Computed values

Task: estimate the r²SCAN+rVV10 result for a free-standing ZrO$_2$ slab (parent phase: polar orthorhombic Pca21, orientation: (100), cation layers: 6) (polar along c, 1×2 lateral cell, bare faces, 1 Zn for Zr with 1 O vacancy per 51 Å², dopants in the innermost layers) (remark: not checked against measurements; the doped film is only metastable).
Answer: mean effective co-ordination number of zinc 4.1, average length of the bonds formed by zinc 1.995 Å, average Bader effective charge of Zn 1.36 e, minimum distance between Zn and the oxygen vacancy 2.43 Å and average change in host bond vectors far from the dopant sites 0.09 Å